Calculated properties

Crystal	Symmetry	Theory	Modulus of rigidity (G) [GPa]	Young's modulus [GPa]
Si3As4	P21/m	r2SCAN	13	32